Vacancy-mediated migration of Re in divanadium nitride (#162) (substituting for V, as a complex with a vacant V site) was studied in r²SCAN, where its net atomic charge of Re from Bader analysis, lowest-energy state equals 0.01 e, its magnetic moment of Re in the lowest-energy state equals 0 μ_B, its relaxation volume Ω<sub>rel</sub> of the lowest-energy state equals -1.2 Å³ and its shortest Re-N distance in the lowest-energy state equals 2.02 Å.
The (110) surface of BaSnO3 (Pm-3m) (cubic perovskite structure, 17.5 Å slab, relaxed in the 1×1 cell, a cut that shares one atomic plane's atoms between the two sides, with O outermost on both sides, for the O atom 2.43 Å below the outermost atom) was studied in r²SCAN (remark: may depend on the slab's thickness), where its atomic displacement along the outward surface normal from the bulk-truncated position equals 0.21 Å, its in-plane displacement from the bulk position equals 0.17 Å, its q<sub>Bader</sub> equals -1.35 e and its closest O-Sn contact equals 2.052 Å.
Within HSE06, interstitial hydrogen close to the interface of o-Hf<sub>0.5</sub>Zr<sub>0.5</sub>O<sub>2</sub>(100) with amorphous Al<sub>2</sub>O<sub>3</sub> (1.4 Å into the orthorhombic Hf0.5Zr0.5O2 from interface 1, bonded to 1 O + 1 Zr at charge +1, bonded to 2 Hf + 1 Zr at charge -2) (remark: one site in one model; this method missed its lab check) is found to have an isotropic part of the 91Zr hyperfine tensor at the atom with the largest spin, charge state -2 of 93.7 MHz.
An O atom (bonded to 2 In and 1 Ga; 3.68 Å from the defect) at interstitial H (charge -1; as H on metal; nearest metals In at 1.7 Å, In at 2.3 Å, Ga at 3.0 Å, In at 3.1 Å and Ga at 3.1 Å) in indium gallium oxide (amorphous, 1 In per 2 Ga) was studied in HSE06 on r2SCAN geometries (remark: such values missed their lab check; a learned potential made the glass; usually not the lowest form at this charge), where its nuclear quadrupole coupling constant C_Q of ¹⁷O equals 4.28 MHz.
Within RPBE//r2SCAN+rVV10, the etch step (*O)Si(OH)3 + H2O(g) → *OH + Si(OH)4(g) (H2O breaking the last Si-O back bond; once the site has reacted with 2 H2O) on amorphous SiO2 with 1.4 free OH per nm² (at the Si that starts bonded to O at 1.62, O at 1.63, O at 1.63 and O at 1.64 Å, whose 1.64 Å bond breaks, 1.45 nm² cell) (remark: not checked against measurements; one patch of a glass that a learned potential made; one site of one small amorphous model; the surface is metastable, as it has a lower form) is found to have a reactant adsorption energy (negative if bound) of -0.65 eV, a net energy change from isolated reactants to isolated products of 0.25 eV, a net energy change from separated reactants to separated products at the best site located of 0.18 eV, an energy of the adsorbed products relative to the separated reactants of 0.12 eV and a desorption energy E<sub>des</sub> of the volatile product of 0.13 eV.
Within r2SCAN+rVV10, layered hexagonal (held flat) AlN with Be on 4.17% of the cation sites and Sn on 4.17% of the cation sites (stress-free, one quasi-random Al44Be2Sn2N48 cell) (remark: not checked against measurements) is found to have a unit-cell dimension a of 3.288 Å and a c of 4.196 Å.
Within r2SCAN+rVV10, Pca2₁ Hf<sub>0.5</sub>Zr<sub>0.5</sub>O<sub>2</sub> with Ba on 3.12% and Ta on 6.25% of the cation sites (zero pressure, single Zr<sub>15</sub>Hf<sub>14</sub>Ta<sub>2</sub>BaO<sub>64</sub> SQS realization, uniform (no nucleation or domain walls) switching through the tetragonal phase) (remark: not checked against measurements) is found to have a ferroelectric switching barrier of 53.3 meV per formula unit, an end-point energy difference of the switching path (final minus initial) at fixed dopant arrangement of -8.3 meV per formula unit and a half of the polarisation reversal 2P_s along the c-axis of 54.0 μC/cm2.
Interstitial N in RuO2 (P42/mnm) (N takes a site of O and pushes that atom out, under 1 bar each of NH3 and H2, if no compound forms) was studied in r2SCAN+rVV10 on rescaled r2SCAN geometries (remark: not checked against measurements; run without spin, though r2SCAN would give the crystal moments), where its log10 of the equilibrium concentration of dissolved N in atoms per host atom at 100 °C equals -58.8, its log10 of the equilibrium concentration of dissolved N in atoms per host atom at 400 °C equals -31.8 and its log10 of the equilibrium concentration of dissolved N in atoms per host atom at 800 °C equals -19.1.
Within r2SCAN-D4//ωB97X-D3(BJ), the reactant complex of the gas-phase addition MoO2(acac)2 + BH3 → MoH(O)(BH2O)(acac)2 (singlet; acac: acetylacetonate) (remark: not checked against measurements) is found to have a ΔH_298 with respect to the isolated reactants of -97.8 kJ/mol.
thermal ALD of Ni on Ni(111) from Ni(EtCp)2, then H2O (doses: 10 Pa for 2 s then 100 Pa for 10 s, with 5 s purges) was studied in a mean-field microkinetic model on r2SCAN+rVV10//rev-vdW-DF2 (worse than guessing on published processes) (remark: this model missed its lab check; the model has no sink for the precursor's carbon, so any that stays limits growth), where its minimum ALD-window substrate temperature (50–400 °C scanned) equals 375 °C.
Intact adsorbed Sn(NMe2)4 on fluorinated monoclinic HfO2(-111), with 18.3 F per nm² (coverage 0.76 per nm²) was studied in r2SCAN on r2SCAN+rVV10 geometries (remark: the surface is metastable, as it has a lower form; a bond of the surface opens), where its adsorbate-induced vacuum level shift relative to the adsorbate-free surface equals -2.66 eV.
Within r²SCAN, β-Ga<sub>2</sub>O<sub>3</sub> (C2/m) with substitutional Se_O at a concentration of 3.2×10²¹ cm⁻³ (5.56% of O sites) (periodic array of neutral dopants, site beside 3 Ga (1 of them tetrahedral), at the undoped r2SCAN lattice, site symmetry m) (remark: not checked against measurements) is found to have a mean Se nearest-neighbour bond length of 2.301 Å, a smallest first-neighbour distance around selenium of 2.230 Å, a maximum nearest-neighbour distance of Se of 2.336 Å, an off-centre displacement of selenium of 0.54 Å and an average distance from the original host atom to its nearest neighbors before substitution of 1.909 Å.
Within RPBE on r2SCAN geometries, Mo-site Pd in amorphous MoN (mean across local environments, one per site) (remark: not checked against measurements; a learned potential made the glass) is found to have a formation energy of the substitutional atom, bulk Pd and Mo references of 1.78 eV.
Within LC-ωPBE-D3(BJ)/SMD//B3LYP-D4, aqueous-phase acidic hydrolysis of the silicon–nitrogen bond by H<sub>3</sub>O⁺ in silicon nitride modeled as the SiF<sub>3</sub>-N(SiH<sub>3</sub>)<sub>2</sub> cluster (4 additional explicit H₂O, etchant at 1 mol L⁻¹, associative reaction path) (remark: this method missed its lab check; the change with temperature is unreliable; probably too high, as the hydronium must stay beside the bond; ωB97M-V's Si-N barriers are far below those from measured etch rates) is found to have a log10 of the Eyring rate constant per bond (s⁻¹) at 80 °C and 1 M etchant of 4.3 and a log10 of the Eyring rate constant per bond (s⁻¹) at 160 °C and 1 M etchant of 4.1.
Within rev-vdW-DF2, H adatom on Rh(211) with a preadsorbed methylcyclopentadienyl coverage of 1.7 nm⁻² (1.78 nm² surface supercell) (remark: this method missed its lab check on clean surfaces; the layer has a lower arrangement that the search missed; the clean surface's cell may differ in width) is found to have a change in adsorption energy relative to the clean surface (positive = weaker binding) of -0.05 eV.
Cr/Au(100), single adatom at a close-packed step was studied in r2SCAN+rVV10 (remark: this method missed its lab check on metal adatoms), where its E<sub>ads</sub> at the step foot (vs. free atom, negative = bound) equals -3.274 eV.
Within PBEsol, Ni substituting for Al at the (112)[1-10] symmetric tilt grain boundary in θ-CuAl2 (one solute atom per 0.83 nm²) (remark: not checked against measurements; the fracture surfaces are metastable) is found to have a ΔW<sub>sep</sub> per solute atom (Rice-Wang), solute at the most stable site of either fracture surface, negative for embrittlement of -0.25 eV.
Rh migration by the interstitial mechanism in WSi2 (I4/mmm) was studied in r²SCAN (remark: not checked against measurements; may not be converged with the cell's size), where its formation energy of the highest transition state for Rh migration, referenced to bulk Rh equals 7.41 eV.
Y on Al's site next to Zn on Al's site in α-Al2O3 (R-3c) (charge 0, spin 1/2, about C1 symmetry, nucleus: Al with 6 O at 1.85 to 1.96 Å, 1.92 Å from the atom with the most spin) was studied in r2SCAN on HSE06 geometries, where its aluminum-27 nuclear quadrupole coupling eQV_zz/h equals 3.00 MHz and its N↑ − N↓ in the atom's Voronoi cell equals -0.004 electrons.
GaP (F-43m) (in shear on (111) along [11-2], other stresses relaxed) was studied in RPBE, where its true shear stress τ at γ = 42% equals 6.95 GPa and its true shear stress τ at γ = 45.5% equals 6.81 GPa.
the transition state of the gas-phase ligand exchange SiH(CH3)3 + SiH4 → SiH2(CH3)2 + SiH3CH3 (singlet path) was studied in ωB97X-D3(BJ), where its breaking Si–C bond length equals 2.16 Å, its Mayer bond order of the breaking Si–C bond equals 0.56, its breaking Si–H bond length equals 1.66 Å, its Mayer bond order of the breaking Si–H bond equals 0.46, its bond-forming Si···H distance equals 1.70 Å and its forming-bond Si-H Mayer BO equals 0.39.
Within HSE06, Pt<sub>i</sub> in rutile germanium oxide (#136) (at the energy minimum of the migration path) (remark: not checked against measurements) is found to have a relaxation volume ΔV<sub>rel</sub> of the +2 charge state, Fermi energy at the valence band edge of 23.8 Å³ and a relaxation volume at charge +2, Fermi level at the bottom of the conduction band of 40.7 Å³.
An O atom (of a hydroxyl; neighbours Ga at 1.89 Å (which has 4 O), Zn at 1.96 Å (4 O); H at 0.988 Å; 0.99 Å from the defect) at interstitial H (charge +1; as a hydroxyl; nearest metals Ga at 2.3 Å, Zn at 2.6 Å, Ga at 2.7 Å, Zn at 2.9 Å and Zn at 3.1 Å) in amorphous Ga-Zn oxide (Ga:Zn = 1:5) was studied in r2SCAN with half a core hole (remark: such values missed their lab check; a learned potential made the glass), where its E<sub>onset</sub>(with defect) − E<sub>onset</sub>(without defect) for the same atom's O K-edge absorption equals 1.96 eV and its defect-induced shift of the same atom's O K-edge absorption centroid equals 1.22 eV.
Within CCSD(T)//ωB97X-D3(BJ), the vapor-phase conversion of Ta(CH<sub>3</sub>)<sub>3</sub>Cl<sub>2</sub> and GeH<sub>4</sub> into TaH(CH<sub>3</sub>)<sub>2</sub>Cl<sub>2</sub> and GeH<sub>3</sub>CH<sub>3</sub> by exchange of ligands (remark: not checked against measurements) is found to have an enthalpy of reaction at 298 K of 10.2 kJ/mol.